First-principles data

GaSc2Ge (space group P21/m) by DFT-r2SCAN => electric field gradient (EFG) Vzz at gallium nuclei -5.88 ×10²¹ V/m², gallium electric field gradient (EFG) asymmetry parameter 0.71, Ga NQCC (absolute value) 24.3 MHz, highest ν_NQR(Ga) 13.1 MHz, electric field gradient (EFG) Vzz at germanium nuclei -4.11 ×10²¹ V/m², germanium electric field gradient (EFG) asymmetry parameter 0.14